Within PBE, AgRuF6 [P4_2/mcm, No. 132] is found to have a largest local moment of 1.54 Bohr magnetons, a saturation magnetisation μ_0M_s of 0.00 T and an energy of the lowest non-ferromagnetic order relative to the ferromagnetic state of -3 meV per magnetic atom. NaSr2Cd6 [I4_1/amd, No. 141] was studied in r2SCAN, where its theoretical E_gap equals 0.00 eV.